crystal	space group	case	theory	result
MoNi2	Cmcm	(001) surface, 8.3 Å film	PBEsol	density of electronic states g(E) within roughly 0.2 eV on either side of the Fermi level 0.938 states/eV per atom
AuInSn	F-43m	-	r2SCAN	density of electronic states g(E) within roughly 0.2 eV on either side of the Fermi level 0.317 states/eV per atom; average v$_F$ 11.32 10⁵ m/s
Ta$_3$WMo$_2$ (110)	P4/mmm	4.5 Å slab	r²SCAN+rVV10	density of electronic states g(E) within roughly 0.2 eV on either side of the Fermi level 1.125 states/eV per atom
Pt$_2$AgZn$_2$ (100)	P4/mbm	11.0 Å slab	LDA	density of electronic states g(E) within roughly 0.2 eV on either side of the Fermi level 0.260 states/eV per atom